La$_3$Ru [Pnma, #62] was studied in DFT-r2SCAN, where its formation energy equals -0.25 eV/atom. The (10$\bar{1}$0) facet of ZnSc$_4$N$_3$ [P6$_3$/mmc, #194] was studied in DFT-r2SCAN, where its work function equals 2.89 eV.